amorphous InGaZnO4 (cooled at 270 K/ps), In atom (with a share of the trapped electrons; neighbours O at 2.12, 2.15, 2.26 and 2.54 Å; nearest metal Zn at 2.72 Å; 1.92 Å from the defect) at an O vacancy (charge 0; the missing O was bonded to 2 In and 1 Zn; nearest metals Zn at 1.7 Å, In at 1.9 Å, In at 2.4 Å, Zn at 2.9 Å and Zn at 3.1 Å) by r2SCAN meta-GGA (remark: a learned potential made the glass) => additional s electron count in the atom's sphere compared with its defect-free value 0.16